Simulation summary

Crystal  Symmetry  Method  Formation energy from the elements [eV/atom]
europium ytterbium tungsten oxide Eu2YbWO6  C2/m, no. 12  r2SCAN+U  -3.1
Sr2OIF  Cmme  r2SCAN+rVV10  -3.1
palladium telluride Pd2Te3  R-3m, no. 166  r2SCAN+rVV10  -0.3
La8CoIr2 intermetallic  C2/m, no. 12  DFT (r2SCAN)  -0.4
Cr2V2OF6  Fd-3m, no. 227  r2SCAN+U  -2.6
scandium iridium oxide Sc2Ir2O7  Fd-3m, no. 227  DFT (r2SCAN)  -2.2
gold aluminum sulfide AuAlS2  P6_3/mmc, no. 194  DFT (r2SCAN)  -0.9
ScSbTe  Pnma  r2SCAN+rVV10  -1.0